Calculated properties

r²SCAN, for the best-conducting or the mean polarisation predicts that Cu7S3Cl4 in P3m1, #156 has an energy of the lowest plasmon for the best-conducting or the mean polarisation of 1.84 eV.